ωB97M-V/SMD//B3LYP-D4 run on Si-N bond-breaking reaction in wet etching of silicon nitride by aqueous H₃PO₄ plus H₃O⁺ (cluster model Si(NH₂)₃-NH₂), associative reaction path, 1 M etchant as a preformed complex, 3 added explicit waters (remark: this method missed its lab check) finished: electronic energy ΔE of intermediate 5 (adduct) with respect to the free reactants = -297.4 kJ/mol